Simulation summary

| crystal | system | method | remark | core-level C 1s binding energy (from the Fermi level, calibrated to one measured line) [eV] |
|---|---|---|---|---|
| bare Ru(0001) surface | C atom (in C6H14NSi; bonded to 3 H and C; one of 4 alike) of reacted SiH3(NiPr2) (split into C6H14NSi (on Ru) and 3 × H (on Ru)), θ = 0.99 nm⁻² | RPBE ΔSCF on r²SCAN+rVV10 geometries | its lab check passed, but had no case like this; other products may be lower; the hole is probably overscreened in this small cell; a charge-transfer final state, so the main line may lie higher | 284.66 |